Simulation summary

At the r2SCAN+rVV10 level, the band of the O-H stretch of weakly hydrogen-bonded OH bonded to Si (2 modes per cell) at the reacting site after the step O-H* + SiMe3(NMe2) → O-SiMe3* + HNMe2 on α-cristobalite SiO2(101) with a single-silanol density of 4.9 nm⁻² (computational cell 1.6 nm² in area) (remark: not checked against measurements; the product may have lower forms) shows an infrared intensity I⊥ (per cell, field perpendicular to the surface plane) of 80 km/mol.